Simulation summary

compound & space group & case & theory & remark & result & experiment \\
\hline
tetragonal NbSbSi (101) surface & P4/nmm, no. 129 & 9.9 Å thin film & DFT (r2SCAN) & - & specific surface energy 1.66 J m⁻² & - \\
triclinic BaCdPbSrTe4 & P-1, no. 2 & - & r²SCAN+rVV10 & doubtful: it includes the strain energy of another functional's geometry & E_form -1.17 eV atom⁻¹ & - \\
rhombohedral Ba2BiO6Ta & R-3, no. 148 & As_Ta, 1 out of 4 & DFT (r2SCAN) & - & cell parameter a 6.041 angstrom; unit-cell parameter c 14.67 angstrom; mean distance between the dopant and its 6 nearest neighbours 1.890 angstrom; relative change in mean atomic volume -2.044 % & - \\
rhombohedral Au6Ba2MgSi & R-3m, no. 166 & Pd_Au, 1 out of 18 & r²SCAN+SOC & - & electronic density of states near the Fermi level (within about 0.4 eV) 0.396 states/eV per atom & - \\
orthorhombic Ga (gallium) & Cmcm, no. 63 & (110) surface, 13.1 Å thin film & SOGGA & doubtful: it includes the strain energy of another functional's geometry & specific surface energy 0.60 J m⁻² & Ga (Cmce): mean surface energy = 0.77 J/m² (293 K) \\
rhombohedral Cr3NPd & R-3m, no. 166 & Sn_Pd, 1 out of 7 & DFT (PBEsol) & not the ground state; doubtful & cell parameter a 5.370 angstrom; unit-cell parameter c 6.585 angstrom; mean distance between the dopant and its 12 nearest neighbours 2.766 angstrom; relative change in mean atomic volume 1.000 % & - \\
fcc titanium & - & Ta_Ti, 1 out of 27 & MACE-MPA-0 (machine-learned potential) & - & substitution energy E_sub 0.21 eV & - \\
In5As3Sb2 & C2/m & - & hybrid DFT (HSE06) & - & electronic density of states near the Fermi level (within about 0.2 eV) 0.476 states/eV per atom & - \\